GGA-PBE gives Rb₂RuF₆ (P3̄m1, no. 164) an E_form of -2.33 eV per atom.
r²SCAN predicts that Cd₅Zn₃Se₄S₄ (P4̄, no. 81) has an E_form of -0.82 eV per atom.
r²SCAN predicts that U₂CP (P6₃/mmc, no. 194) has a computed energy band gap of 0.00 eV.
HSE06+D3 gives PdCl₂ (P2/m, no. 10) a magnetization M of 0.00 μB per atom.
r²SCAN predicts that LiCo₃Rh₄ (P6̄m2, no. 187) has a computed energy band gap of 0.00 eV.
GGA-PBE predicts that Na₂CoH₅ (P4/mmm, no. 123) has a computed minimum direct band gap of 0.44 eV.
r²SCAN gives Ca₂WPN₅ (Cc, no. 9) a magnetization M of 0.00 μB per atom.
r2SCAN+U+rVV10 predicts that CrF₃ (R3̄c, no. 167) has a maximum local moment m_max of 2.39 μB, a μ_0M_s of 0.00 T and an E(lowest non-FM order) − E(FM) of -4.4 meV per magnetic atom. In experiments on CrF3 (R-3c), the ordered moment is 3 μB (for Cr, 4.2 K).
GGA-PBE gives La₂ZrO₅ (C2/m, no. 12) a volume of 16.6 Å³/atom.
r2SCAN+U predicts that Li₃AlMo₂O₆ (R3m, no. 160) has a volume of 9.0 Å³/atom.
r²SCAN predicts that Ti4Nb13 (I4/m) has a density of 7.69 g cm⁻³, an energy relative to competing phases of 46 meV/atom, an atomization energy per atom of 5.97 eV per atom and a DOS(EF) of 1.76 per eV per atom.
GGA-PBE predicts that Na₂ZnH₄ (Pmn2₁, no. 31) has an E_form of -0.15 eV per atom.
GGA-PBE predicts that WOsB₄ (Pmma, no. 51) has a volume of 9.3 Å³/atom.
r²SCAN predicts that Rb₃Sb₃As₄ (R3, no. 146) has an E_form of -0.36 eV per atom.
r²SCAN predicts that Eu2BiO2 (I4/mmm) has a volume of 22.7 Å³/atom.
HSEsol gives NbS₄ (P1̄, no. 2) a computed minimum direct band gap of 1.47 eV, a density of 3.28 g cm⁻³ and an energy relative to competing phases of 22 meV/atom. In experiments on NbS4 (amorphous), the density is 3.38 g/cm³ (mechanochemically prepared powder, gas pycnometry).
HSEsol gives SbSeBr (Pnma, no. 62) a magnetization M of 0.00 μB per atom.
r²SCAN predicts that LiYZn₂Si₂ (P3̄m1, no. 164) has a density of 4.63 g cm⁻³, an atomization energy per atom of 3.47 eV per atom and a DOS(EF) of 0.163 per eV per atom.
GGA-PBE predicts that DyPtAuIn (R3̄m, no. 166) has a density of 13.49 g cm⁻³ and a DOS(EF) of 0.48 per eV per atom.
r²SCAN predicts that Zr₂Pt (I4/mcm, no. 140) has a magnetization M of 0.00 μB per atom.
r2SCAN+U gives MnSbO₃F (Cc, no. 9) a volume of 12.1 Å³/atom.
r2SCAN+rVV10 gives MgCd₂MnTe₄ (Pmn2₁, no. 31) a maximum local moment m_max of 4.39 μB, a μ_0M_s of 0.00 T and an E(lowest non-FM order) − E(FM) of -4 meV per magnetic atom.
r2SCAN+U predicts that MnSnO₄ (I4₁md, no. 109) has a maximum local moment m_max of 2.60 μB, a μ_0M_s of 0.00 T and an E(lowest non-FM order) − E(FM) of -4 meV per magnetic atom.
r²SCAN predicts that CsCuCdTe₂ (I4̄m2, no. 119) has an E_form of -0.66 eV per atom.